DFT results

optB88-vdW//rev-vdW-DF2 predicts that CH2CHCCH on Mo(321) (remark: the same calculation in rev-vdW-DF2 missed its lab check) has an adsorption energy (negative if bound) of -4.76 eV and a formation energy (against CH4(g) and H2(g)) of 2.04 eV.
GGA-PBEsol gives layered hexagonal (held flat) AlN with La on 8.33% of the cation sites, with the dopants filling adjacent basal planes in turn (stress-free, Al44La4N48 cell) (remark: not checked against measurements) a lattice constant a of 3.382 Å and a lattice constant c of 4.329 Å.
r2SCAN with HSE06 band edges gives Cl_N in sinoite (Si2ON2) (dopant-favourable growth limit, (Δμ_Cl, Δμ_N) = (-1.8, -2.3) eV with respect to the elements) (remark: not converged with the cell's size; not checked against measurements) a formation energy with Fermi level at valence band top (charge +2) of -0.59 eV, a formation energy with Fermi level at valence band top (charge +1) of 2.60 eV, a formation energy with Fermi level at valence band top (charge 0) of 4.99 eV, a formation energy with Fermi level at valence band top (charge -1) of 9.09 eV, a formation energy with Fermi level at valence band top (charge -2) of 13.67 eV and a formation energy with Fermi level in mid gap of 4.99 eV.
ωB97M-V//ωB97X-D3(BJ) predicts that the reaction MoOCl(OH)(g) → MoOCl(g) + OH(g) (remark: not checked against measurements) has a bond dissociation energy at 0 K of 4.57 eV.
r²SCAN gives wurtzite AlN with Mg on 33.3% of the cation sites and Ta on 16.7% of the cation sites (stress-free, one quasi-random Al24Mg16Ta8N48 cell, uniform polarization reversal through the layered hexagonal structure) (remark: not checked against measurements) a switching barrier of 26.1 meV per formula unit, an energy of the reversed state relative to the start, with the dopants left in place of -15.4 meV per formula unit and a spontaneous polarization (half the charge switched along c) of 112.1 μC/cm².
r²SCAN predicts that a Ga atom (bonded to 4 O; 3.02 Å from the defect) at interstitial H (charge -1; as H on metal; nearest metals In at 1.9 Å, In at 2.0 Å, Ga at 3.0 Å, In at 3.1 Å and In at 3.4 Å) in amorphous In-Ga mixed oxide with a molar In-to-Ga ratio of 3:1 (remark: not checked against measurements; a learned potential made the glass; usually not the lowest form at this charge; includes a lasting rearrangement of the glass; without the cell's charged background, about 0.2 eV higher per unit of positive charge; with the core hole its sign may differ) has an initial-state Ga 1s binding-energy shift (relative to its element's mean in the defect-free film) of 0.38 eV and an initial-state Ga 1s binding-energy shift (relative to the same atom without the defect) of -0.01 eV.
r2SCAN + Boltzmann transport with a constant mean free path gives Ni3C in R-3c (r2SCAN structure) (remark: this method missed its lab check; the bands' parts of the mean Hall coefficient nearly cancel, so unequal scattering could change even its sign) an apparent carrier density from the size of the mean Hall coefficient at 295 K of 19.5 ×10²² cm⁻³ and a Hall mobility at 295 K per nm of mean free path of 0.300 cm²/(V s).
r²SCAN gives a Ga atom (bonded to 4 O; 3.91 Å from the defect) at an O vacancy holding one H (charge -1; as H on metal; the missing O was bonded to 3 In; nearest metals In at 1.7 Å, In at 2.1 Å, In at 2.3 Å, Ga at 3.0 Å and Zn at 3.1 Å) in amorphous multicomponent oxide with In, Ga and Zn cations in a mole ratio of 4:2:3 (remark: such values missed their lab check; a learned potential made the glass; it may ionize in a larger cell; metals trap two of the electrons, and in HSE06 such forms are almost never as stable as charge +1) a quadrupole coupling C_Q of ⁷¹Ga of 20.8 MHz and a field-gradient asymmetry η of 0.32.
RPBE//rev-vdW-DF2 predicts that the reaction acac* + HCOOH* → Hacac* + HCOO* on Rh(211) (Hacac: acetylacetone (enol), acac: acetylacetonate) (remark: the saddle has no imaginary mode on a rigid slab; the barrier may be too low, as DFT didn't follow the whole path; the saddle is mainly another motion than the bond's breaking) has an activation barrier from the separately adsorbed reactants of 0.31 eV.
r2SCAN+rVV10//rev-vdW-DF2 gives the dissociation of adsorbed RuO2 into adsorbed RuO and O on C-precovered Ru(0001) (3.9 C atoms per nm²) (slab area 1.02 × 10⁻¹⁴ cm² per cell) (remark: the same calculation in rev-vdW-DF2 missed its lab check on clean surfaces' barriers; the layer rearranges into a higher form than its reference, and a lower one may exist; the search may have missed a lower arrangement of the layer) a reverse activation barrier from the separately adsorbed products of 0.44 eV.
rev-vdW-DF2 gives SiCl on CoSi2(110) with mixed Co/Si termination (slab area 1.21 × 10⁻¹⁴ cm² per cell) (remark: not checked against measurements; lies above a mixture of thinner and denser layers in rev-vdW-DF2) a mean formation energy per adsorbate (3.3 per nm², against SiH4(g), HCl(g) and H2(g)) of -1.66 eV, a mean formation energy per adsorbate (4.9 per nm², against SiH4(g), HCl(g) and H2(g)) of -1.65 eV and a mean formation energy per adsorbate (8.2 per nm², against SiH4(g), HCl(g) and H2(g)) of -1.62 eV.
PBEsol on HSE06 geometries gives Zn on Si's site next to interstitial Fe in diamond cubic Si in Fd-3m (charge 0, spin 2, about Cs symmetry, nucleus: Si with 4 Si at 2.34 to 2.41 Å and 1 Fe at 2.48 Å, 2.48 Å from the atom with the most spin, mean of 2 alike) (remark: the isotropic part lacks core polarization) an isotropic ²⁹Si hyperfine coupling a of 1.97 MHz and an axial ²⁹Si hyperfine coupling b (A∥ = a + 2b) of 1.19 MHz.
GGA-PBEsol predicts that randomly placed Si vacancies in titanium silicide TiSi2 in #70 (18% of Si sites, equivalent to 11.9 per 100 total lattice sites) (remark: the lattice partly rebuilt itself on relaxing; a cell changed shape, which a film might not allow; not fully relaxed) has a typical distance from Ti to the nearest Ti of 2.95 Å, a typical distance from Ti to the nearest Si of 2.51 Å and a typical distance from Si to the nearest Si of 2.47 Å.
r2SCAN ΔSCF predicts that Au_Hf in baddeleyite-type HfO2 (charge -3, atom: O with 3 Hf at 2.04 to 2.15 Å, 2.4 Å from the defect) (remark: such values missed their lab check) has a core-level O 1s binding-energy shift (relative to the same site in the perfect crystal) of -1.36 eV, a core-level O 1s binding-energy shift (relative to the mean over O's sites in the perfect crystal) of -1.11 eV, an initial-state part of the O 1s shift (relative to the same site in the perfect crystal) of -1.32 eV and a final-state (screening) part of the O 1s shift (relative to the same site in the perfect crystal) of -0.04 eV.
HSE gives interstitial H in amorphous InGaZnO4 (cooled at 3 K/ps) (remark: a learned potential made the glass; not checked against measurements; the RPA puts such levels lower in energy; some of its traps are shallow in r2SCAN, and may ionise in a larger cell) a standard deviation over samples of the transition level (+1/-1, between each charge's most stable site) of 0.11 eV.
r2SCAN+rVV10 gives monoclinic (P21/c) ZrO2 with Y on 3.12% of the cation sites and V on 3.12% of the cation sites (stress-free, one quasi-random Zr30YVO64 cell) an effective coordination number of O of 3.3 and a mean bond length of O of 2.126 Å.